When Nb on Zr's site next to interstitial F in monoclinic ZrO2 [P21/c] (charge -2, spin 1, about C1 symmetry, nucleus: Nb with 7 O at 2.07 to 2.35 Å, part of the defect and with the most spin) is calculated with DD-PBE0 on HSE06 geometries (remark: transition-metal guests' couplings missed their lab check; the orbital term is left out, and may be large), the axial part (A∥ − A_iso)/2 of the niobium-93 hyperfine tensor is 18.3 MHz.